{"formula": "dissociation of aqueous [Ta(H₂PO₄)₂(OH)₃(H₂O)] into [Ta(HPO₄)(H₂PO₄)(OH)₃]⁻, H⁺ and H₂O", "case": "ligand, in any protonation state: phosphate", "xc": "PBE0-D3(BJ)/SMD//B3LYP-D4 with 12 explicit outer waters", "remark": "the same calculation in ωB97M-V/SMD missed its lab check; the method's mean absolute error on like measurements is 2.2 log units", "pKa (25 °C)": 0.4}
{"formula": "aqueous equilibrium [Ba(C2H5O7P2)(H2O)6]⁻ ⇌ [Ba(C2H4O7P2)(H2O)4]²⁻ + 2 H2O + H⁺", "case": "ligand, in any protonation state: 1-hydroxyethane-1,1-diphosphonate", "xc": "PBE0-D3(BJ)/SMD//B3LYP-D4 with no outer waters and a literature proton hydration energy", "remark": "the same calculation in ωB97M-V/SMD missed its lab check; the method's mean absolute error on like measurements is 4.1 log units", "pKa (25 °C)": 13.8}